Calculated properties

compound & space group & method & energy of formation [eV/atom] & measured \\
\hline
Sr-celsian (strontium aluminosilicate) & No. 15 & r2SCAN & -3.26 & - \\
YBi$_2$O$_4$Cl & No. 123 & r2SCAN & -2.23 & - \\
MgNiO$_3$ & No. 148 & r²SCAN+U & -1.66 & - \\
PrAlH$_6$ & No. 166 & r2SCAN & -0.37 & - \\
hexagonal diiron phosphide & - & r2SCAN & -0.31 & formation enthalpy -39 kcal/mol, or -0.564 eV/atom (298 K) \\
Ce$_2$(CN$_2$)NCl & No. 65 & r2SCAN & -1.55 & - \\
ordered Sr$_{0.25}$Ca$_{0.75}$O & No. 221 & r2SCAN & -3.11 & - \\
Na$_5$CaBr$_7$ & No. 63 & r²SCAN+rVV10 & -1.90 & - \\